Task: estimate the SevenNet-l3i5 (machine-learned potential) result for Pd6Ni2AgSn3 (C2/m).
Answer: polycrystalline shear wave velocity 2.013 km/s and Debye temperature from elastic wave velocities 267.0 K

Q: What does r²SCAN give for an isolated sheet of TaSnPtS6 (remark: doubtful)?
A: The workfunction is 5.3 eV.